Computed values

Calculations on Fe₃Al₂Si₃ [No. 2] with DFT (PBE) yield a formation energy of -0.48 eV per atom.